Calculated properties

Task: estimate the DFT-LDA result for FeAu₂Ni in P4/mmm, tetragonal (remark: not the ground state; doubtful: it includes the strain energy of another functional's geometry).
Answer: formation energy from the elements 0.2 eV atom⁻¹

Q: What does WC give for ordered In₀.₅Ga₀.₅As₀.₇₅Sb₀.₂₅ in R3m, rhombohedral (uniaxial strain ∥ [0001]: +1.5%)?
A: The elastic strain energy is 1.827 meV atom⁻¹ and the σ (uniaxial, tension positive) is 1.428 GPa.

Q: What does GGA-PBE give for ordered Sn₀.₁₂₅Ge₀.₁₂₅Si₀.₇₅ in P4̄2m, tetragonal?
A: The lowest zone-center optical phonon frequency (negative if imaginary) is 82.17 cm^-1.

Q: What does PBEsol+D3 give for ordered Na₀.₅Li₀.₅PSe₂ in Cm, monoclinic (remark: doubtful: it includes the strain energy of another functional's geometry)?
A: The formation energy from the elements is -0.5 eV atom⁻¹.

Task: estimate the Stillinger-Weber (force field) result for ordered Cd₀.₅Hg₀.₂₅Zn₀.₂₅S in P3m1, trigonal (biaxially strained by -0.8% in the (0001) plane).
Answer: average volume per atom 23 Å³ per atom

Q: What does r²SCAN+rVV10 give for Ti4PtNi3Si4 in Pm (+2.4% biaxial strain in the (001) plane, other dimensions held) (remark: doubtful: the average over energy may be far from the value at the Fermi level itself, and can even change the other way)?
A: The average DOS within approximately ±0.4 eV of the Fermi level is 0.501 states/eV per atom.

Task: estimate the GGA-PBE result for wurtzite CdSe in P63mc (+2% uniaxial strain along [0001]).
Answer: elastic strain energy 2.007 meV atom⁻¹ and σ (uniaxial, tension positive) 1.117 GPa

Task: estimate the PET-OMat-S (machine-learned potential) result for BaSrHf2O6 in P4/mmm (-1% biaxial strain in the (100) plane).
Answer: elastic strain energy 3.343 meV atom⁻¹ and average of the two in-plane principal stresses (tension taken as positive) -3.789 GPa

Q: What does GGA-PBE give for ordered Ga₁.₅Al₀.₅O₃ in Cm, monoclinic (biaxially strained by +1% in the (001) plane)?
A: The a is 12.43 Å, the lattice constant b is 3.070 Å, the lattice parameter c is 5.810 Å, the theoretical density is 5.129 g/cm3, the ⟨dNN⟩ is 1.884 Å and the shortest center-to-vertex distance in the O coordination polyhedron is 1.856 Å.

Q: What does GGA-PBEsol give for LaHfNO₂ in Pmma, orthorhombic (remark: doubtful: it includes the strain energy of another functional's geometry)?
A: The formation energy from the elements is -2.9 eV atom⁻¹.

Q: What does PBEsol+D3 give for Al₆P₃As₂Sb in Cm, monoclinic (remark: doubtful)?
A: The effective mass of electrons is 0.31 m_0.

Task: estimate the GLLB-SC result for ordered W₀.₅Mo₀.₅SeTe in P3m1, trigonal (strained +2.25% in shear between [112̄0] and [0001]).
Answer: hole conductivity effective mass (directional harmonic mean) 1.067 m_0

Task: estimate the PET-MAD-S 1.6 (machine-learned potential) result for RbCdGeAs₂ in P1̄, triclinic (uniaxial strain ∥ [100]: -2.4%).
Answer: elastic strain energy 1.576 meV atom⁻¹ and σ (uniaxial, tension positive) -0.760 GPa

Q: What does GGA-PBE give for MoPt in P-6m2?
A: The average DOS within approximately ±0.2 eV of the Fermi level is 0.784 states/eV per atom and the average Fermi velocity is 5.491 10⁵ m/s.

Task: estimate the CHGNet 0.3.0 (machine-learned potential) result for Ca₂Pd₂Ge in Fdd2, orthorhombic (biaxially strained by +0.5% in the (100) plane).
Answer: average volume per atom 22 Å³ per atom

Q: What does GGA-PBEsol give for SnPbSi₂O₈ in Pmmm, orthorhombic?
A: The theoretical density is 6.819 g/cm3, the ⟨dNN⟩ is 1.848 Å, the a is 2.988 Å, the lattice constant b is 6.367 Å, the lattice parameter c is 6.529 Å and the mean distance d_avg of the 6 nearest atoms from the Pb site is 2.110 Å.